First-principles data

* La2Au2Zn3 (C2/m): DFT-r2SCAN mean Bader basin volume (La) 22.5 Å³, mean Bader basin volume (Au) 27.1 Å³, mean Bader basin volume (Zn) 17.9 Å³
* Rb5Cl2F3 (C2/m): r2SCAN+rVV10 mean Bader basin volume (Rb) 27.1 Å³, mean Bader basin volume (Cl) 37.8 Å³, mean Bader basin volume (F) 19.1 Å³
* La3In2Ga2 (C2/m): DFT-r2SCAN mean Bader basin volume (La) 26.8 Å³, mean Bader basin volume (In) 35.8 Å³, mean Bader basin volume (Ga) 25.2 Å³
* ScNiAs2 (I4/mmm): DFT-r2SCAN mean Bader basin volume (Sc) 11.0 Å³, mean Bader basin volume (Ni) 12.2 Å³, mean Bader basin volume (As) 21.3 Å³
* Ta5Mo4Cr (P4/mmm): DFT-r2SCAN mean Bader basin volume (Ta) 15.7 Å³, mean Bader basin volume (Mo) 17.7 Å³, mean Bader basin volume (Cr) 13.9 Å³
* Pt3Ga2As (Cmcm): DFT-r2SCAN mean Bader basin volume (Pt) 20.4 Å³, mean Bader basin volume (Ga) 12.7 Å³, mean Bader basin volume (As) 16.1 Å³
* BaCoP (P21/c): DFT-r2SCAN mean Bader basin volume (Ba) 27.9 Å³, mean Bader basin volume (Co) 16.6 Å³, mean Bader basin volume (P) 26.1 Å³
* CoRh4Ir4 (I4/mmm): DFT-r2SCAN mean Bader basin volume (Co) 9.6 Å³, mean Bader basin volume (Rh) 13.4 Å³, mean Bader basin volume (Ir) 15.0 Å³